Simulation summary

a mean-field microkinetic model on optB88-vdW//rev-vdW-DF2 (worse than guessing on published processes) run on thermal Ti(C6H6)2–Si2Cl6–H2 ABC ALD cycle for TiSi2 on the Si/Ti-terminated (131) face of C54-TiSi2 (a < b < c), doses: 10 Pa for 2 s then 100 Pa for 10 s then 100 Pa for 10 s, with 5 s purges (remark: this model missed its lab check; the model has no sink for the precursor's carbon, so any that stays limits growth; no growth of TiSi2, with solid SiC favoured; that may be false, as this functional puts deposition too far uphill; the lack of growth may be false, as a ligand can't leave in the model) finished: net GPC (Si, 100 °C) = 0.00 atoms/nm², net GPC (Ti, 100 °C) = 0.00 atoms/nm²
a mean-field microkinetic model on rev-vdW-DF2 (worse than guessing on published processes) run on thermal ALD of TiSi on Si-terminated TiSi(210) (axes b < c < a) from TiCpCl3, then SiH3Cl, doses: 10 Pa for 2 s then 100 Pa for 10 s, with 5 s purges (remark: this model missed its lab check; the model has no sink for the precursor's carbon, so any that stays limits growth; some by-products' volatility is assumed; no growth of TiSi, with solid SiC favoured; that may be false, as this functional puts deposition too far uphill) finished: net GPC (Si, 100 °C) = 0.00 atoms/nm², net GPC (Ti, 100 °C) = 0.00 atoms/nm², net GPC (Si, 200 °C) = 0.00 atoms/nm², net GPC (Ti, 200 °C) = 0.00 atoms/nm², net GPC (Si, 300 °C) = 0.00 atoms/nm², net GPC (Ti, 300 °C) = 0.00 atoms/nm²
a mean-field microkinetic model on optB88-vdW//rev-vdW-DF2 (worse than guessing on published processes) run on thermal ALD of ZrSi2 on Si-terminated ZrSi2(021) (axes c < a < b) from ZrCp2Cl2, then Si2Cl6, then H2, doses: 10 Pa for 2 s then 100 Pa for 10 s then 100 Pa for 10 s, with 5 s purges (remark: this model missed its lab check; the model has no sink for the precursor's carbon, so any that stays limits growth; some by-products' volatility is assumed; no growth of ZrSi2, with solid SiC favoured; that may be false, as this functional puts deposition too far uphill) finished: net GPC (Si, 100 °C) = 0.00 atoms/nm², net GPC (Zr, 100 °C) = 0.00 atoms/nm²
a mean-field microkinetic model on optB88-vdW//rev-vdW-DF2 (worse than guessing on published processes) run on thermal ALD of Ni2Si on Ni-terminated δ-Ni2Si(100) (b < a < c setting) using a NiCl2/SiCl4/H2 pulse sequence, doses: 10 Pa for 2 s then 100 Pa for 10 s then 100 Pa for 10 s, with 5 s purges (remark: this model missed its lab check; growth may be false or begin too cold, as the functionals may put it too far downhill; growth from the precursor alone may be false; self-limited growth, off the film's composition) finished: net GPC (Si, 100 °C) = 0.0062 atoms/nm²